Computed values

bare W(110), inhibitor layer of 1-octanethiol (bound by OctSH → C8H17S* + ½ H2), 1.48 nm² cell, 0.7 molecules per nm²
functional: r²SCAN+rVV10
mean sulfur-tungsten bond length to the surface: 2.44 Å
mean net Bader charge of the largest adsorbed fragment per molecule: -0.69 e
difference in cell dipole moment, inhibited minus uninhibited surface (positive if its positive end points outward): 0.75 e Å

NH₃ on the N/Ti-terminated (100) surface of TiN
functional: r²SCAN+rVV10//rev-vdW-DF2
remark: the same calculation in rev-vdW-DF2 missed its lab check on binding energies
harmonic Gibbs free energy of adsorption at 10 Pa and 200 °C: 0.18 eV
harmonic Gibbs free energy of adsorption at 10 Pa and 300 °C: 0.40 eV
harmonic Gibbs free energy of adsorption at 10 Pa and 400 °C: 0.61 eV

the reaction SiI4* → SiI3* + I* on Si-terminated C54-TiSi2(111)
functional: rev-vdW-DF2
remark: the saddle is mainly another motion than the bond's breaking
Si-I bond length in the transition state (breaking bond): 2.65 Å
transition-state imaginary-mode wavenumber with immobile slab atoms, sign dropped: 14 cm⁻¹
total net Bader charge of the adsorbed species in the TS geometry: -0.26 e
zero-point energy correction to the forward activation energy: -0.02 eV

Cu native-oxide surrogate, Cu₂O(100) with 5.6 bridging OH per square nanometer, reaction Ru(PhEt)(Et-chd) → Ru(PhEt)* + Et-chd (Ru(PhEt)(Et-chd) = (1-ethyl-1,4-cyclohexadiene)(ethylbenzene)ruthenium), cell footprint 1.43 nm²
functional: optB88-vdW//r²SCAN+rVV10
remark: r2SCAN+rVV10 missed its lab check on barriers; a higher saddle may lie on the way; a lower path may exist
saddle-point energy relative to the isolated reactants: 1.17 eV